Simulation summary

- intermetallic YCu$_3$Ga$_2$ [Cmmm]: r2SCAN energy of formation -0.43 eV/atom
- Sc3Al [Pm-3m]: r2SCAN energy of formation -0.27 eV/atom
- Al3B2As5 [R3m]: PBEsol+SOC calculated smallest direct gap 0.376 eV
- Ba$_4$P$_2$ClBr [P2/m]: r²SCAN+D3(BJ)-ATM volume 36.1 Å³/atom